{"compound": "clean (0001) surface of cobalt", "system": "dicarbonyl(cyclopentadienyl)cobalt adsorbed, surface cell area 0.84 nm²", "method": "r2SCAN+rVV10", "change in the cell's dipole moment on adsorption (positive if its positive end points outward) [e Å]": 0.45, "work function change upon adsorption [eV]": -0.97, "zero-point energy (ZPE) contribution to the adsorption energy [eV]": -0.05, "harmonic-limit adsorption entropy at 250 °C, 1 bar [J/(mol K)]": -207}
{"compound": "F-terminated amorphous HfO2 (6.7 F nm⁻²)", "system": "bis(ethylcyclopentadienyl)ruthenium adsorbed, surface cell area 1.19 nm²", "method": "r2SCAN+rVV10", "remark": "crowded by its periodic images; one patch of a glass that a learned potential made; the slab has a lower form", "change in the cell's dipole moment on adsorption (positive if its positive end points outward) [e Å]": 0.46, "zero-point energy (ZPE) contribution to the adsorption energy [eV]": 0.03}
{"compound": "amorphous SiO2 surface bearing 4.1 OH groups per nm²", "system": "H2 adsorbed on a full inhibitor layer of (dimethylamino)dimethyl(octyl)silane (bound by SiMe2(nOct)(NMe2) + H* → SiC10H23* + C2H7N; 2.8 per nm²), surface cell area 1.45 nm²", "method": "r2SCAN+rVV10", "remark": "one patch of a glass that a learned potential made; the reference surface relaxed to a lower form; the slab has a lower form", "change in the cell's dipole moment on adsorption (positive if its positive end points outward) [e Å]": -0.05, "zero-point energy (ZPE) contribution to the adsorption energy [eV]": 0.07, "harmonic-limit adsorption entropy at 250 °C, 1 bar [J/(mol K)]": -87}